optPBE-vdW gives the Bi1 In1(112̄0) surface (P6̄m2) (film thickness 15.4 Å) a vacuum work function of 3.9 eV.
DFT (PBEsol) gives the Al1 Ga2 La4(101̄1) surface (R3̄m) (film thickness 4.4 Å) a vacuum work function of 2.5 eV.
vdW-DF-cx predicts that the Mo1 Ta3 W2(110) surface (P4/mmm) (film thickness 6.8 Å) has a vacuum work function of 4.5 eV.
r2SCAN+SOC gives the (110) surface of In3Ga2Te5 (I4/mmm) (9.1 Å film) a vacuum work function of 4.7 eV.